Simulation summary

| Formula | Space group | Case | Theory | Remark | Result |
|---|---|---|---|---|---|
| Ca2Mn3O8 | C2/m, No. 12 | (100) face | r2SCAN+U+rVV10 | - | VBM depth below vacuum (semi-local functional) 3.12 eV; electron affinity (semilocal DFT) 1.07 eV |
| ordered ZnSiSb0.5As1.5 | C2, No. 5 | Ga-for-Si substitution (Ga_Si) | the study of a defect (r2SCAN, against HSE06's band edges) | - | mid-gap defect formation energy in the most favourable chemical-potential limit -0.16 eV; E_form (lowest-energy defect site, midgap EF, growth conditions favouring the defect) -0.16 eV |
| CaZn2 | Imma, No. 74 | - | r2SCAN+rVV10 | - | elongation of the Wulff polyhedron 1.25; equilibrium morphology flatness 1.02; dominant facet family's share of the equilibrium crystal shape (ECS) area 42 %; average surface energy γ_avg of the Wulff particle 0.975 J m⁻²; ΔEf (5 nm particle) -0.147 eV per atom; Wadell sphericity of the Wulff polyhedron 0.93 |
| CaMnSe2 | R-3m, No. 166 | - | HSE06 | - | calculated band gap Eg 2.7 eV |
| KMgSb | P4/nmm, No. 129 | - | r2SCAN+rVV10 | - | crystal density 3.27 g/cm3; formation energy ΔEcp relative to the most competing phases -128 meV/atom; cohesion energy 2.59 eV per atom |
| KAgIn | Cmcm | - | r2SCAN | - | formation enthalpy -0.1 eV per atom |
| FeCuSn | P4/nmm, No. 129 | - | r2SCAN | - | bulk modulus K 111 GPa |
| CuBi | Pmma, No. 51 | - | r2SCAN+rVV10 | - | mean energy for a set of vacant lattice sites 0.68 eV |
| Cu7Al3 | C2/m, No. 12 | (510) face | BEEF-vdW, on RPBE's structures | - | S adsorption energy (BEEF-vdW) -1.44 eV |
| AlVO3 | R-3, No. 148 | - | r2SCAN+rVV10 | - | formation enthalpy -3.0 eV per atom |
| InAl2N3 | Cmc2_1, No. 36 | (100) face | r2SCAN | - | electron affinity (semilocal DFT) 3.06 eV; VBM depth below vacuum (semi-local functional) 5.85 eV |
| Zn3GaO4 | I-42m, No. 121 | (112) face | r2SCAN | on the Zn3Ga side of (112), C next to Zn, H to Ga | r2SCAN CH4* dissociation barrier 1.23 eV; r2SCAN CH4(g) dissociative chemisorption barrier 1.153 eV; r2SCAN energy of CH4 fragments coadsorbed on neighboring sites -0.53 eV; ETS(CH4 dissociation, r²SCAN) 1.15 eV |
| L10 TiGa | P4/mmm | no spin | r2SCAN | - | V/N 15 A^3/atom |
| TiCu6Zn | C2/m, No. 12 | - | r2SCAN+rVV10 | - | magnetization M 0.0 μ_B/atom |
| YNiSi | Pnma, No. 62 | compare: structure | PBEsol | - | PBEsol equilibrium volume 16.52 A^3/atom; PBEsol formation enthalpy ΔHf at 0 K -0.877 eV per atom |
| ZnNiF6 | R-3, No. 148 | - | the study of doping limits (r2SCAN, against HSE06's band edges) | - | n-type doping limit below the CBM -0.28 eV; p-type dopability limit above the valence band edge 0.54 eV |